Pd$_{8}$Al$_{2}$B in #12
functional: r2SCAN
Pd 4d partial density of states at the Fermi level per eV per Pd atom: 0.26
Al 3p partial density of states at the Fermi level per eV per Al atom: 0.32
B 2p partial density of states at the Fermi level per eV per B atom: 0.33

SrCeTi2O6 in I-42m
functional: r2SCAN+U
spectral reflectance R(λ) at 450 nm: 13 %
spectral reflectance R(λ) at 550 nm: 11 %
spectral reflectance R(λ) at 633 nm: 9 %
spectral reflectance R(λ) at 650 nm: 8 %

Sc$_{6}$Sn$_{2}$BiTe$_{3}$ in #12
functional: r2SCAN+rVV10
occupation n_5p per Te atom: 4.7
centre of gravity of the occupied Te 5p states with respect to the Fermi energy: -4.15 eV

Y4GaTe2Se in P2/m
functional: r2SCAN+rVV10
elastic constant C$_{11}$: 118 GPa
elastic constant C$_{12}$: 36.4 GPa
elastic constant C$_{13}$: 45.1 GPa
elastic constant C$_{22}$: 108 GPa
elastic constant C$_{23}$: 50.9 GPa
elastic constant C$_{33}$: 107 GPa